Computed values

K4SnPbSe2Te2 in Pm by TM => hole mass (harmonic mean over directions) 0.515 m_e
BaSc$_{2}$S$_{2}$Se$_{2}$ in No. 66 by DFT-PBEsol => hole mass (harmonic mean over directions) 1.269 m_e
lithium hafnium chloride in No. 148 by r2SCAN+D3(BJ) => hole mass (harmonic mean over directions) 1.460 m_e
Ba$_{4}$CaBi$_{2}$O$_{2}$ in No. 123 by MS1 (remark: doubtful: the gap is so narrow that the bands may be inverted) => hole mass (harmonic mean over directions) 0.109 m_e
BaSrPtO$_{3}$ in No. 12 by hybrid DFT (HSE06) => hole mass (harmonic mean over directions) 1.609 m_e
AlB4N5 in I-4 by DFT-PBEsol => hole mass (harmonic mean over directions) 0.596 m_e, shear modulus (Hill average) 268.6 GPa, Young's modulus (Hill average) 635.0 GPa, elastic constant C11 646.5 GPa, elastic constant C12 145.8 GPa
MgLiAgTiSe$_{4}$ in No. 82 by r2SCAN+D3(BJ)-ATM => hole mass (harmonic mean over directions) 1.220 m_e
TiSn$_{2}$S$_{3}$Se$_{3}$ in No. 156 by rVV10 (remark: doubtful: the gap is so narrow that the bands may be inverted) => hole mass (harmonic mean over directions) 0.201 m_e
InAlGaAs$_{2}$Sb in No. 8 by hybrid DFT (HSE06) (remark: doubtful: the gap is so narrow that the bands may be inverted) => hole mass (harmonic mean over directions) 0.106 m_e
ScSb$_{2}$S$_{4}$Br in No. 12 by BEEF-vdW => hole mass (harmonic mean over directions) 0.584 m_e, shear modulus (Hill average) 17.37 GPa, Young's modulus (Hill average) 42.58 GPa, Poisson's ratio (Hill average) 0.226, longitudinal speed of sound in a polycrystal 3.506 km/s
In$_{2}$Ga$_{3}$P$_{3}$O$_{3}$ in No. 25 by SCAN+rVV10 => hole mass (harmonic mean over directions) 0.268 m_e
BeCdZn$_{4}$S$_{2}$TeSe$_{3}$ in No. 1 by r2SCAN+D3(BJ) => hole mass (harmonic mean over directions) 0.347 m_e
KNaYScTe4 in P2/m by PBEsol+D3(BJ)-ATM => hole mass (harmonic mean over directions) 0.273 m_e, shear modulus (Hill average) 21.51 GPa, Young's modulus (Hill average) 53.94 GPa, highest zone-centre vibration of the computed cell 224.5 cm⁻¹, energy of mixing from K2YScTe4 and Na2YScTe4 in the P2/m structure 23.97 meV/atom, Poisson's ratio (Hill average) 0.254
barium hexafluoropalladate in No. 225 by DFT (r2SCAN) (remark: doubtful) => hole mass (harmonic mean over directions) 7.893 m_e
barium thioaluminate in No. 97 by DFT-PBEsol (remark: doubtful) => hole mass (harmonic mean over directions) 1.144 m_e
BiScSeTe2 in R-3m by rVV10 => hole mass (harmonic mean over directions) 0.327 m_e
K2AsBr5 in C2 by rMS-RPBEl (remark: doubtful) => hole mass (harmonic mean over directions) 2.031 m_e
Sr4SeSBr4 in C2/m by optB88-vdW => hole mass (harmonic mean over directions) 0.813 m_e, shear modulus (Hill average) 12.94 GPa, Young's modulus (Hill average) 32.94 GPa, highest zone-centre vibration of the computed cell 208.1 cm⁻¹, Poisson's ratio (Hill average) 0.273
aluminum arsenate in No. 65 by DFT (LDA) => hole mass (harmonic mean over directions) 1.255 m_e, shear modulus (Hill average) 147.7 GPa, Young's modulus (Hill average) 363.8 GPa, Poisson's ratio (Hill average) 0.231, longitudinal speed of sound in a polycrystal 9.036 km/s
CsH$_{2}$P in No. 8 by DFT (r2SCAN) => hole mass (harmonic mean over directions) 0.704 m_e
CsRb2Ir3S6 in Cm by DFT (r2SCAN) (remark: doubtful) => hole mass (harmonic mean over directions) 0.961 m_e
K2BaS2 in I4/mmm by PBEsol+D3(BJ) => hole mass (harmonic mean over directions) 6.043 m_e
MgCd$_{2}$Zn$_{5}$O$_{8}$ in No. 156 by AK13 => hole mass (harmonic mean over directions) 1.126 m_e
BeZn$_{4}$S$_{2}$Se$_{3}$ in No. 160 by SG4 => hole mass (harmonic mean over directions) 0.334 m_e